Computed values

We ran SevenNet-0 (machine-learned potential) on ordered Mg0.2Cd0.8O in #139 and found that its E_form is -1.33 eV atom⁻¹. When Ti2Ni3PdSi2Ge2 in C2 is calculated with DFT-r2SCAN, the E_form is -0.49 eV atom⁻¹. When Sr3PdAl3Ge2 in P-62m is calculated with SG4, the E_form is -0.52 eV atom⁻¹. When In5PAs3Sb in #44 is calculated with r²SCAN+SOC (remark: doubtful: it includes the strain energy of another functional's geometry), the E_form is -0.34 eV atom⁻¹. When In4AsNSb2 in #6 is calculated with DFT-PBEsol, the E_form is 0.06 eV atom⁻¹. When YPdGe2 in #63 is calculated with DFT-r2SCAN, the E_form is -0.77 eV atom⁻¹. We ran LAK on Zr2Te5S in Pm (remark: doubtful: it includes the strain energy of another functional's geometry) and found that its E_form is -0.78 eV atom⁻¹. When GeSe in #44 is calculated with DFT (LDA) (remark: doubtful: it includes the strain energy of another functional's geometry), the E_form is -0.13 eV atom⁻¹. Measurements on GeSe (Pnma) find a formation enthalpy of -50.3 kJ/mol (298.15 K). We ran DFT-HSE06 on Mn2CoZn in #216 (remark: doubtful: it includes the strain energy of another functional's geometry) and found that its E_form is 0.38 eV atom⁻¹. We ran BLYP on Sc3Mn2IrSnGe2 in #38 (remark: doubtful: it includes the strain energy of another functional's geometry) and found that its E_form is -0.51 eV atom⁻¹. When ZrSn2S2Se4 in C2/m is calculated with rVV10, the E_form is -0.66 eV atom⁻¹. When LaAgMoWO8 in I-4 is calculated with DFT (LDA) (remark: doubtful: it includes the strain energy of another functional's geometry), the E_form is -2.49 eV atom⁻¹.